Computed values

According to PET-MAD corrected by r2SCAN+rVV10, by classical dynamics, β-disilver telluride in P2₁/c (element: Ag, temperature: 600, vacancies: 0) has a log₁₀ D*_Ag (600 K, perfect crystal, value or upper limit) of -4.72 log₁₀ of cm²/s and an Ag diffusion activation energy Ea (pristine crystal, MD with a DFT-corrected MLIP) of 0.12 eV.
At the PET-MAD corrected by r2SCAN, by classical dynamics level, silver metaantimonate (AgSbO₃) in Pn3̄ (element: Ag, temperature: 600, vacancies: 0) shows a log₁₀ D*_Ag (600 K, perfect crystal, value or upper limit) of -5.05 log₁₀ of cm²/s, a log₁₀ of the MD-simulated 600 K Ag ionic conductivity σ (defect-free lattice, DFT-corrected machine-learning potential, may be an upper limit) of -0.13 S/cm and an Ag diffusion activation energy Ea (pristine crystal, MD with a DFT-corrected MLIP) of 0.13 eV.